{"compound": "CaCdGe", "space_group": "#189", "method": "DFT (r2SCAN)", "density [g/cm³]": 5.43, "energy above competing phases [meV/atom]": -63, "cohesive energy [eV/atom]": 2.93, "states at Fermi level [per eV per atom]": 0.04}
{"compound": "AgCuCdGeSe4", "space_group": "I-4", "method": "DFT (r2SCAN)", "density [g/cm³]": 5.65, "energy above competing phases [meV/atom]": 7, "cohesive energy [eV/atom]": 3.12}
{"compound": "EuEr₂S₄", "space_group": "#62", "observed": "density 6.18 g/cm³ (CaFe2O4 type, single crystal, X-ray)", "method": "DFT (r2SCAN)", "density [g/cm³]": 6.20, "energy above competing phases [meV/atom]": -35}
{"compound": "KTmS₂", "space_group": "#166", "method": "r2SCAN+rVV10", "density [g/cm³]": 4.59, "energy above competing phases [meV/atom]": -223}